Calculated properties

Formula & Space group & Case & Method & Remark & Result \\
\hline
rhombohedral LaAlO3 & R-3c & Ta on La's site & DFT-HSE06 & - & distance from the Ta atom to its nearest neighbour, O (charge -1) 2.12 Å; displacement of the Ta atom from the lattice site (charge -1) 0.90 Å \\
amorphous Ga-Zn oxide (Ga:Zn = 5:1) & - & Zn atom (bonded to 5 O; 3.23 Å from the defect) at interstitial H (charge -1; as a hydroxyl; nearest metals Ga at 2.5 Å, Ga at 2.5 Å, Ga at 2.5 Å, Zn at 2.6 Å and Ga at 3.2 Å) & LAK on r2SCAN geometries & such values missed their lab check; a learned potential made the glass; metals trap two of the electrons & quadrupole coupling C_Q of ⁶⁷Zn 22.0 MHz \\
monoclinic ZrO2 & P21/c & Pt on Zr's site, charge -1, spin 1/2, about C1 symmetry, nucleus: Zr with 7 O at 1.99 to 2.32 Å, 3.97 Å from the atom with the most spin & PBEsol on HSE06 geometries & not checked against measurements; this charge is never the stable one & quadrupole coupling eQVzz/h of ⁹¹Zr -31.1 MHz \\
hydroxylated wurtzite ZnO(0001) surface with 5.6 OH per nm² in bridge sites & - & surface O atom (bonded to 2 H and Zn; donating 2 H bonds to F; 0.6 Å above the adsorbate-free surface's top heavy atom) beside reacted NF3 (split into NO (with O from the slab, on O) and 3 × F (on Zn)), surface coverage 0.92 nm⁻² & r2SCAN ΔSCF on r2SCAN+rVV10 geometries & its lab check passed, but had no case like this; the slab has an unscreened polarization field; the slab's own field lowers the top's lines by roughly 0.2 eV against the substrate's; other products may be lower & core-level O 1s binding energy (from the vacuum level of the adsorbate-free surface, calibrated to one measured line) 536.39 eV; core-level O 1s binding-energy shift (relative to the substrate's own line) 3.12 eV; initial-state part of the O 1s shift (relative to the substrate's own line) 1.11 eV \\
a C dangling bond (backed by three Si) near the interface of SiO2 on the polar faces of 4H-SiC & - & 0.8 Å into the 4H-SiC from interface 2, the C face, (000-1), of 4H-SiC against SiO2, total charge 0, reaction: C-H + H2O → C-OH + H2 & DFT-r2SCAN & one path at one site in one model; a lower spin state wasn't relaxed; not checked against measurements & energy of the transition state relative to the neutral passivated site alone and H2O in the gas 5.68 eV \\
interfacial Zn at coincident Cu(111)/w-AlN(0001) (Al-terminated) & - & area per solute 0.72 nm², supercell with 13:9 surface cells, rotation angle 13.9°, in-plane strains in AlN of -2.2% and -2.2% & DFT-PBEsol & the same calculation in r2SCAN missed its lab check; an idealized interface, with no sites tried inside the AlN; the conductor would break within itself first & Rice-Wang change in the work of separation per solute atom (negative if embrittling) (solute on the Cu fracture surface) -0.24 eV \\
the aqueous cleavage of the Ge-Si bond of GeH(OH)2-SiH3 (a cluster model of SiGe) by acid hydrolysis with H3O⁺ & - & 3 further explicit waters, etchant at 1 mol/L, dissociative path & ωB97M-V/SMD//B3LYP-D4 & this method missed its lab check; no saddle was found, so a constrained structure stands in for it; probably too high, as the hydronium must stay beside the bond & electronic energy of the second transition state relative to the separated reactants (Ge-O forms) 90.8 kJ/mol \\
fluorine substituting for oxygen in amorphous indium gallium zinc oxide (In:Ga:Zn = 2:3:1) & - & O site, originally CN = 3 with r(O–Ga) = 1.85, 2.02 Å and r(O–In) = 2.09 Å & DD-PBE0 & a learned potential made the glass; not checked against measurements; one site in one model & Fermi level, counted upwards from the conduction band minimum, at which the ion takes two electrons and parts into a neutral O vacancy and a distant ion (charge +1) 0.08 eV \\
defect complex V_O + 2 F near the heterointerface of an amorphous La2O3 film on amorphous HfO2 & - & d_int = 0.5 Å (in a-HfO2, from interface #1) & HISS & one site in one model; includes a wider rearrangement of the stack; its depth differs with its charge; not checked against measurements & binding energy (positive if bound) relative to 2 free F atoms (charge +1 before and after) 10.06 eV \\
the reaction HCl* → Cl* + H* on Ru/Si-terminated CsCl-type RuSi(110) precovered with 8.2 Cl per nm² & - & 0.97 nm² cell & r2SCAN+rVV10//rev-vdW-DF2 & the same calculation in rev-vdW-DF2 missed its lab check on clean surfaces' barriers; the surface itself rearranges; the layer rearranges into a higher form than its reference, and a lower one may exist; the layer rearranges into a lower form than its reference; the layer has a lower arrangement that the search missed; the search may have missed a lower arrangement of the layer & reverse activation barrier from the separately adsorbed products 0.50 eV \\
In-Ga-O in the amorphous phase (In:Ga at. ratio 3:1) & - & O atom (bonded to 3 In and 1 Ga at 1.97 to 2.29 Å), no defects, quench #7 & LAK on r2SCAN geometries & such values missed their lab check; a learned potential made the glass & quadrupole coupling C_Q of ¹⁷O 2.56 MHz \\
β-trisilicon tetranitride & - & vanadium dopant on a Si site, charge 0, spin 1/2, about Cs symmetry, nucleus: Si with 4 N at 1.71 to 1.74 Å, 3.01 Å from the atom with the most spin & PBEsol on HSE06 geometries & the isotropic part lacks core polarization & isotropic ²⁹Si hyperfine coupling a -31.1 MHz; axial ²⁹Si hyperfine coupling b (A∥ = a + 2b) -1.56 MHz \\